Computed values

amorphous In-Zn-O with In:Zn = 2:1, 96 O atoms, melt-quench model no. 8, without defects / r²SCAN (remark: such values missed their lab check; a learned potential made the glass) / site-averaged absolute value of C_Q for ¹⁷O (all O sites) 2.83 MHz / average absolute ¹⁷O NQCC (C_Q) across the 23 sites bonded to 3 metal cations 4.49 MHz / average absolute ¹⁷O NQCC (C_Q) across the 73 sites bonded to 4 metal cations 2.31 MHz